Calculated properties

| formula | symmetry | system | experiment | theory | remark | result |
|---|---|---|---|---|---|---|
| AuCu2Zn | No. 139 | - | - | PET-OMAD-S (machine-learned potential) | - | shear modulus (Hill average) 36.77 GPa; Young's modulus (Hill average) 101.4 GPa; elastic constant C11 169.6 GPa; elastic constant C12 132.3 GPa; elastic constant C13 122.9 GPa; elastic constant C33 166.2 GPa |
| Ni2AuIn | No. 123 | - | - | GGA-PBEsol | without LO-TO splitting | highest zone-center phonon frequency 227 cm-1 |
| MnPt3O6 | No. 65 | - | - | AM05 | not the ground state | density of states within about 0.4 eV of the Fermi level 0.231 states/eV per atom; spin polarisation near the Fermi level 2.91 %; largest spin moment on one atom 4.370 μB |
| A-type Gd2O3 | - | biaxially strained by -3.6% in the (10-10) plane, cell otherwise fixed | unstrained Gd2O3 (bixbyite, Ia-3): band gap = 5.3 eV | HISS | doubtful: the k-points may have missed a band edge, or a crossing of bands | calculated band gap 6.31 eV |
| TaW5 | No. 65 | - | - | HSE | - | elastic Debye temperature 366.1 K |
| ScMnGe | No. 189 | - | - | HSE12s | - | net magnetic moment 1.31 μB/atom |
| InGaAl4As6 | P3m1 | - | - | PET-MAD-S 1.6 (machine-learned potential) | - | elastic constant C44 29.82 GPa; Poisson's ratio (Hill average) 0.265; Vickers hardness (empirical estimate) 5.546 GPa; longitudinal speed of sound in a polycrystal 5.159 km/s; transverse speed of sound in a polycrystal 2.918 km/s; elastic Debye temperature 335.9 K |
| Hf3ZrN3 | R3m | - | - | GGA-PBEsol | - | formation energy -1.63 eV/atom |
| Cu2ZnSnSeSTe2 | No. 8 | - | - | HISS | doubtful | calculated band gap 0.82 eV |
| ZnInGaTeS3 | No. 1 | - | - | r2SCAN+D3(BJ) | - | energy of mixing from ZnInGaTe4 and ZnInGaS4 in the I-4 structure 25.57 meV/atom |
| TiRu7 | No. 225 | - | - | MACE-MPA-0 (machine-learned potential) | - | shear modulus (Hill average) 141.3 GPa; Young's modulus (Hill average) 362.1 GPa; elastic constant C11 410.0 GPa; elastic constant C12 208.5 GPa; elastic constant C44 177.3 GPa; Poisson's ratio (Hill average) 0.281 |
| CaZrBi2 | R-3m | +1.2% uniaxial strain along [1-100] | - | PET-OMat-S (machine-learned potential) | - | volume 30.4 Å³/atom |
| Ba4PbO5 | No. 79 | biaxially strained by +3% in the (001) plane, cell otherwise fixed | - | GGA-PBEsol | - | lowest optical phonon at the zone centre (negative if imaginary) -91.60 cm⁻¹; mean electronic relative permittivity 4.923; long-wavelength refractive index (mean over directions) 2.219; birefringence (extraordinary less ordinary index) -0.047 |
| In2AlN3 | No. 164 | biaxially strained by +2.4% in the (0001) plane, cell otherwise fixed | - | r²SCAN | - | calculated band gap 1.22 eV |
| Sr5MgN2Sb2 | No. 139 | - | - | r²SCAN | doubtful: the cell and its end members may not have kept one structure | energy of mixing from Sr3NSb and Mg3NSb in the Pm-3m structure 13.34 meV/atom |
| BiSc3Se6 | No. 6 | - | - | r2SCAN+D3(BJ) | - | hole mass (harmonic mean over directions) 0.974 m_e |